Simulation summary

1. SrLa2Se4 in I-42d: r²SCAN max. principal κL (300 K, BTE, r2SCAN) 1.45 W/m·K
2. NaBiTe2 in R-3m: derived from AMSET without the carriers' screening of phonons (r²SCAN's bands fitted to HSE06's, with spin-orbit coupling), and from the phonons' Boltzmann equation (r²SCAN+rVV10) maximum n-type thermoelectric figure of merit at 600 K (κL scaled from 300 K) 0.307
3. tetragonal Hf4TiC5 in I4/m, no. 87: r²SCAN bulk modulus K 246 GPa
4. tetragonal Zr2Ag3 in P4/nmm, no. 129: r²SCAN mass per unit volume 8.69 g/cm3, decomposition energy (negative if stable) 15 meV per atom, E_coh per atom 4.08 eV atom⁻¹, DOS at EF 0.31 per eV per atom
5. orthorhombic Zr3SbN in Cmcm, no. 63: r²SCAN E_form -1.22 eV atom⁻¹
6. monoclinic Ca4PBr5 in C2/m, no. 12: r²SCAN's bands fitted to HSE06's (with spin-orbit coupling) SOC-included HSE06 gap of the input bands 2.94 eV
7. tetragonal Li2LaNb2O7 in I4/mmm, no. 139: r²SCAN E_form -2.97 eV atom⁻¹
8. ScZr2N3 in Immm: isotropic Eliashberg theory in r²SCAN isotropic Migdal–Eliashberg critical temperature 3.5 K
9. monoclinic Nd2C2S in C2/c, no. 15: HSE06 (remark: 4f levels left out) calculated band gap 0.00 eV
10. columbite-type CdV2O6: AMSET without the carriers' screening of phonons (r²SCAN's bands fitted to HSE06's, with spin-orbit coupling) AMSET-calculated electron mobility μe at 900 K 0.0 cm²/Vs, maximum n-type power factor at 900 K (AMSET) 1.2 μW/(cm K²), Seebeck coefficient calculated with AMSET at 900 K and an electron concentration of 10¹⁹ cm⁻³ -589 uV/K, maximum figure of merit zT under electron doping at 900 K using an assumed lattice thermal conductivity 0.10, second-best-axis μn at 900 K computed with AMSET 0.0 cm²/Vs, electron POP scattering rate at 900 K (undoped crystal) 872.3 per ps
11. orthorhombic Ni4GaGe3 in Pmc2_1, no. 26, (1 5 0) slab, without spin polarization: r²SCAN vacuum work function 4.80 eV
12. monoclinic SmMoO4Cl in C2/m, no. 12: r²SCAN Λ at κ_cum/κL = 0.5 (r2SCAN phonon BTE, 300 K) 15.4 nm, isotopically pure average lattice thermal conductivity at room temperature (r2SCAN, BTE) 1.93 W/m·K, Γ_4ph/Γ_total of heat-carrying phonons at room temperature (r2SCAN, BTE) 23.8 %
13. CaMoO3 in Pnma: r²SCAN+U+rVV10 E_form -2.65 eV atom⁻¹; vs experimental value: formation enthalpy = -296 kcal/mol (298 K)
14. half-Heusler GdPdBi: PBEsol Hubbard-I f-to-conduction-band excitation energy 8.6 eV
15. orthorhombic Hf2ZrGaC in Cmcm, no. 63, (1 3 0) slab: r²SCAN surface energy σ 1.98 J m⁻²
16. FeCoAl2 in P4/mmm: PBEsol (remark: the magnetic order is undecided) net magnetic moment μ 0.11 μB/atom